Calculated properties

When the ilmenite-type ZnMnO3(0001) surface is calculated with HSE06, as a correction to r2SCAN+rVV10, the ionization energy (HSE06) is 7.18 eV and the E_vac − E_CBM (HSE06, most stable face) is 3.80 eV.
We ran HSE06, as a correction to r2SCAN+rVV10 on the MgGa2SiN4(110) surface in I-42m, tetragonal (remark: from the mean of two faces 0.9 eV apart) and found that its ionization energy (HSE06) is 6.58 eV and its HSE06 electron affinity is 2.53 eV.
We ran HSE06, as a correction to r2SCAN+rVV10 on the TmOBr(001) surface in P4/nmm, tetragonal (remark: 4f levels left out) and found that its ionization energy (HSE06) is 7.79 eV and its HSE06 electron affinity is 2.29 eV.
When the (100) surface of pyrite RuS2 in Pa-3 is calculated with HSE06, as a correction to r2SCAN+rVV10, the ionization energy (HSE06) is 5.96 eV and the HSE06 electron affinity is 4.09 eV.
We ran HSE06, as a correction to r2SCAN+rVV10 on the CaBi2Se4(0001) surface in R-3m, rhombohedral and found that its ionization energy (HSE06) is 5.87 eV and its HSE06 electron affinity is 4.70 eV.
We ran HSE06, as a correction to r2SCAN+rVV10 on the double perovskite Ba2CaMoO6(100) surface (remark: edges about 0.4 eV deeper on a face of like energy) and found that its ionization energy (HSE06) is 5.86 eV and its HSE06 electron affinity is 2.38 eV.
When the perovskite lanthanum lutetium oxide(100) surface is calculated with HSE06, as a correction to r2SCAN+rVV10, the ionization energy (HSE06) is 6.48 eV and the E_vac − E_CBM (HSE06, most stable face) is 0.09 eV.
When the barium hexafluorostannate(11-20) surface in R-3, rhombohedral is calculated with HSE06, as a correction to r2SCAN+rVV10, the ionization energy (HSE06) is 11.11 eV and the E_vac − E_CBM (HSE06, most stable face) is 3.24 eV.
When the rhombohedral aluminum carbide(11-20) surface is calculated with HSE06, as a correction to r2SCAN+rVV10, the ionization energy (HSE06) is 5.00 eV and the HSE06 electron affinity is 2.84 eV.
We ran HSE06, as a correction to r2SCAN+rVV10 on the GaSiO3(100) surface in C2/c, monoclinic (against: Si) and found that its ionization energy (HSE06) is 6.02 eV and its HSE06 electron affinity is 1.79 eV.
We ran HSE06, as a correction to r2SCAN+rVV10 on the Mg3ZnTe4(110) surface in I-42m, tetragonal and found that its ionization energy (HSE06) is 6.19 eV and its E_vac − E_CBM (HSE06, most stable face) is 3.21 eV.
We ran HSE06, as a correction to r2SCAN on the Cu2BeSnS4(102) surface in I-4, tetragonal and found that its ionization energy (HSE06) is 6.05 eV and its HSE06 electron affinity is 4.18 eV.
When the Sr2Zn2As3(010) surface in C2/m, monoclinic (atoms: as cut) is calculated with HSE06, as a correction to r2SCAN+rVV10, the ionization energy (HSE06) is 3.87 eV and the HSE06 electron affinity is 3.18 eV.
When the Ge3P4(100) surface in P-43m, cubic is calculated with HSE06, as a correction to r2SCAN+rVV10, the ionization energy (HSE06) is 5.41 eV and the HSE06 electron affinity is 4.69 eV.
When the (001) surface of Pb2HgO2I2 in C2/m is calculated with HSE06, as a correction to r2SCAN+rVV10, the ionization energy (HSE06) is 6.31 eV and the HSE06 electron affinity is 3.70 eV.
We ran HSE06, as a correction to r2SCAN+rVV10 on the (10-1) surface of ScTa3O9 in C2/c and found that its ionization energy (HSE06) is 8.59 eV and its E_vac − E_CBM (HSE06, most stable face) is 3.18 eV.